We ran optB86b-vdW on a neutral vacancy on the Pt sublattice (V_Pt) (site 4 of 5) in tetragonal WPt14Pd (space group P4/mmm, #123) (supercell size: 32 atoms, reference: pure elements) (remark: doubtful: it includes the strain energy of another functional's geometry) and found that its formation energy is 1.2 eV.

When a neutral vacancy on the Ta sublattice (V_Ta) in tetragonal TaCu3Zn2 (space group P4/mmm, #123) (supercell size: 24 atoms, reference: pure elements) is calculated with r²SCAN (remark: doubtful), the formation energy is 2.5 eV.

When a neutral N interstitial (N_i) in cubic Sr2Ca6IrPd (space group Fm-3m, #225) (supercell size: 40 atoms, reference: pure elements) is calculated with GGA-PBEsol, the formation energy is -1.7 eV.

When a neutral vacancy on the Nb sublattice (V_Nb) (site 1 of 2) in hexagonal Nb4AlC2As (space group P-6m2, #187) (supercell size: 32 atoms, reference: pure elements) is calculated with HSE (remark: doubtful: it includes the strain energy of another functional's geometry), the formation energy is 3.6 eV.

We ran r²SCAN+D3(BJ) on a neutral vacancy on the Mg sublattice (V_Mg) (site 2 of 2) in tetragonal ordered Mg0.5Zn0.5O (space group P-421m, #113) (supercell size: 32 atoms, reference: pure elements) and found that its formation energy is 8.8 eV.

When a neutral vacancy on the Hf sublattice (V_Hf) in a sheet of HfTi2Te6 (supercell size: 36 atoms, reference: pure elements) is calculated with PET-OMat-S (machine-learned potential), the formation energy is 3.9 eV.

We ran r²SCAN on a neutral vacancy on the Ti sublattice (V_Ti) in trigonal Zr3Ti3GeSi2 (space group P31m, #157) (supercell size: 27 atoms, reference: pure elements) and found that its formation energy is 2.9 eV.

We ran GGA-PBEsol on a neutral vacancy on the Sb sublattice (V_Sb) in tetragonal Ag6InSb (space group P4/mmm, #123) (supercell size: 32 atoms, reference: pure elements) and found that its formation energy is 1.0 eV.

We ran GGA-PBEsol on a neutral Ge antisite on the Ni site (Ge_Ni) (4-fold site) in tetragonal La2Ni3GaGe4 (space group P-4m2, #115) (supercell size: 30 atoms, reference: pure elements) and found that its formation energy is 0.6 eV.

When a neutral Al-on-Au antisite in Zr2AuAl3 (space group R-3m) (48-atom cell, from the pure elements) is calculated with GGA-PBEsol, the formation energy is 0.5 eV.

We ran SevenNet-0 (machine-learned potential) on a neutral vacancy on the Zn sublattice (V_Zn) (site 3 of 3) in rhombohedral ScZn3GaO6 (space group R3m, #160) (supercell size: 33 atoms, reference: pure elements) and found that its formation energy is 5.3 eV.

We ran r²SCAN on a neutral vacancy on the Pd sublattice (V_Pd) in rhombohedral PdF3 (space group R-3c, #167) (32-site supercell, μ_Pd at the Pd-rich limit) (remark: doubtful) and found that its formation energy is 4.1 eV.

We ran GGA-PBEsol on a neutral vacancy on the Cd sublattice (V_Cd) in orthorhombic ordered Cd0.5Zn0.5Se (space group Pmn21, #31) (supercell size: 32 atoms, reference: pure elements) (remark: doubtful) and found that its formation energy is 3.1 eV.

We ran r²SCAN on a neutral Hf vacancy in Hf4GeSi (space group I422) (24-atom cell, from the pure elements) and found that its formation energy is 4.5 eV.

We ran PET-OMat-S (machine-learned potential) on a neutral vacancy on the I sublattice (V_I) (site 2 of 3) in orthorhombic ordered K0.2Na0.8I (space group Immm, #71) (supercell size: 30 atoms, reference: pure elements) and found that its formation energy is 3.0 eV.

When a neutral Y-on-Li antisite (site 2 of 2) in Li2YScSe4 (space group P2/m) (32-atom cell, from the pure elements) is calculated with HSE (remark: doubtful: it includes the strain energy of another functional's geometry), the formation energy is -0.4 eV.

We ran LDA on a neutral vacancy on the Cd sublattice (V_Cd) (site 1 of 3) in trigonal MgCdSSe (space group P3m1, #156) (supercell size: 48 atoms, reference: pure elements) (remark: doubtful: it includes the strain energy of another functional's geometry) and found that its formation energy is 3.7 eV.

We ran HSE on a neutral vacancy on the Sn sublattice (V_Sn) (site 1 of 2) in trigonal La9Co2Sn3 (space group P-3m1, #164) (supercell size: 28 atoms, reference: pure elements) (remark: doubtful: it includes the strain energy of another functional's geometry) and found that its formation energy is 3.9 eV.

We ran GGA-PBEsol on a neutral Y-on-Ca antisite in CaYSc2Se4 (space group P2/m) (32-atom cell, from the pure elements) and found that its formation energy is 0.3 eV.

We ran r²SCAN+SOC on a neutral vacancy on the La sublattice (V_La) (site 4 of 5) in tetragonal La14InSn (space group P4/mmm, #123) (supercell size: 32 atoms, reference: pure elements) (remark: doubtful: it includes the strain energy of another functional's geometry) and found that its formation energy is 1.5 eV.

We ran PET-OMat-S (machine-learned potential) on a neutral Ca antisite on the Sn site (Ca_Sn) in cubic Ba4CaSn3O12 (space group Im-3m, #229) (supercell size: 40 atoms, reference: pure elements) and found that its formation energy is 1.7 eV.

When a neutral O vacancy (site 2 of 10) in hilgardite-1A (Ca2H2B5O10Cl) (space group P1) (40-atom cell, from the pure elements) is calculated with GGA-PBEsol, the formation energy is 6.1 eV.

When a neutral vacancy on the In sublattice (V_In) (site 2 of 4) in orthorhombic In7GaP4As4 (space group Pmm2, #25) (supercell size: 32 atoms, reference: pure elements) is calculated with MACE-MPA-0 (machine-learned potential), the formation energy is 2.3 eV.

When a neutral He interstitial in ZnInF5 (space group C2/c) (28-atom cell, from the pure elements) is calculated with r²SCAN, the formation energy is 0.3 eV.

When a neutral Se interstitial (Se_i) in orthorhombic Y4AsSe3 (space group Cmmm, #65) (supercell size: 32 atoms, reference: pure elements) is calculated with GGA-PBEsol, the formation energy is 2.0 eV.

We ran PET-OMat-S (machine-learned potential) on a neutral Cr-on-Pd antisite (site 2 of 5) in CrPd14Te (space group P4/mmm) (32-atom cell, from the pure elements) and found that its formation energy is 0.0 eV.

When a neutral vacancy on the Zn sublattice (V_Zn) (site 2 of 2) in tetragonal NbPt12Zn3 (space group P4/mmm, #123) (supercell size: 32 atoms, reference: pure elements) is calculated with r²SCAN-L (remark: doubtful: it includes the strain energy of another functional's geometry), the formation energy is 1.9 eV.

We ran HSE on a neutral vacancy on the N sublattice (V_N) in tetragonal Sc2TiZnN (space group P4/mmm, #123) (supercell size: 30 atoms, reference: pure elements) (remark: doubtful: it includes the strain energy of another functional's geometry) and found that its formation energy is 5.2 eV.

When a neutral Mg antisite on the W site (Mg_W) in tetragonal MgWPd6 (space group P4/mmm, #123) (supercell size: 32 atoms, reference: pure elements) is calculated with r²SCAN+D3(BJ) (remark: doubtful: it includes the strain energy of another functional's geometry), the formation energy is -2.2 eV.

We ran PET-OMat-S (machine-learned potential) on a neutral vacancy on the Bi sublattice (V_Bi) (site 1 of 3) in monoclinic Y4SbBi3 (space group P2/c, #13) (supercell size: 32 atoms, reference: pure elements) and found that its formation energy is 2.7 eV.

When a neutral Nb-on-W antisite in ZrNbW4 (space group F-43m) (24-atom cell, from the pure elements) is calculated with LDA (remark: doubtful: it includes the strain energy of another functional's geometry), the formation energy is -0.1 eV.

When a neutral Pd antisite on the Fe site (Pd_Fe) in tetragonal FePt6Pd (space group P4/mmm, #123) (supercell size: 32 atoms, reference: pure elements) is calculated with BEEF-vdW (remark: doubtful: it includes the strain energy of another functional's geometry), the formation energy is 1.0 eV.